Computed values

yttrium palladium gold boride YPd3AuB in P6/mmm, Hf at the Y position (18-fold site), 1 out of 6 by r²SCAN+SOC (remark: doubtful: it includes the strain energy of another functional's geometry) -> energy of substitution 1.79 eV
LaInPo2 in Amm2, (010) surface, 8.9 Å film by HSE06 hybrid DFT -> theoretical lowest direct bandgap 1.184 eV
Hf2TiTe6 in P-3m1, Se substituting for Te (site 1 of 3), 1 in 24 by BEEF-vdW -> average DOS within approximately ±0.4 eV of the Fermi level 0.361 states/eV per atom
Sc2Ge2Te5 (010) in Cm, 11.7 Å thick film by HSE06 hybrid DFT -> E_vac − E_VBM 5.34 eV